Simulation summary

- VRh4Cd4Zn [Cmmm]: DFT (r2SCAN) volumetric mass density 10.10 g cm⁻³, signed distance to the hull of all other phases (positive above) 35 meV per atom, E_coh per atom 3.52 eV atom⁻¹, DOS at E_F 0.45 per eV per atom
- CuZn14Hf13O42 [P1, No. 1]: hybrid DFT (HSE06) volumetric mass density 8.21 g cm⁻³, signed distance to the hull of all other phases (positive above) 116 meV per atom
- Ag2CdSn3Se2S6 [R-3m, No. 166]: r²SCAN+rVV10 volumetric mass density 5.30 g cm⁻³, signed distance to the hull of all other phases (positive above) -10 meV per atom, E_coh per atom 3.48 eV atom⁻¹
- Ag12Ti5SnS18 [C2221, No. 20]: r²SCAN+rVV10 volumetric mass density 5.42 g cm⁻³, signed distance to the hull of all other phases (positive above) 19 meV per atom, E_coh per atom 4.09 eV atom⁻¹
- PdHfF8 [C2/c, No. 15]: r²SCAN+rVV10 volumetric mass density 5.80 g cm⁻³, signed distance to the hull of all other phases (positive above) 92 meV per atom, E_coh per atom 4.48 eV atom⁻¹
- Sr3Ru4O12 [I4/mmm, No. 139]: DFT (r2SCAN) volumetric mass density 6.07 g cm⁻³, signed distance to the hull of all other phases (positive above) 57 meV per atom, E_coh per atom 5.21 eV atom⁻¹, DOS at E_F 0.15 per eV per atom
- Ti3MoN4 [Pm-3m, No. 221]: DFT (r2SCAN) volumetric mass density 6.37 g cm⁻³, signed distance to the hull of all other phases (positive above) 95 meV per atom, E_coh per atom 6.35 eV atom⁻¹, DOS at E_F 0.56 per eV per atom
- K7LaIrTa7O24 [P1, No. 1]: DFT (r2SCAN) volumetric mass density 7.37 g cm⁻³, signed distance to the hull of all other phases (positive above) 3 meV per atom, E_coh per atom 6.37 eV atom⁻¹
- CsRu2Si2 [I4/mmm, No. 139]: DFT (r2SCAN) volumetric mass density 5.19 g cm⁻³, E_coh per atom 4.78 eV atom⁻¹, DOS at E_F 0.548 per eV per atom
- MoB2O6 [P21, No. 4]: r²SCAN+U+rVV10 volumetric mass density 3.31 g cm⁻³, signed distance to the hull of all other phases (positive above) 86 meV per atom
- LiCuO2 [Pnnm]: DFT (r2SCAN) volumetric mass density 4.71 g cm⁻³, E_coh per atom 4.02 eV atom⁻¹
- NaLiCuP [Pmn21, No. 31]: DFT (r2SCAN) volumetric mass density 2.66 g cm⁻³, signed distance to the hull of all other phases (positive above) 116 meV per atom, E_coh per atom 2.93 eV atom⁻¹